First-principles data

1. hexagonal Mo1 P1 [P-6m2], interstitial Cr diffusion: PBEsol on r2SCAN geometries magnetic moment of Cr at the transition state 0 μB
2. cubic Al1 Mo3 [Pm-3n], Cr_Al center: RPBE on r2SCAN geometries local magnetic moment on Cr 1.44 μB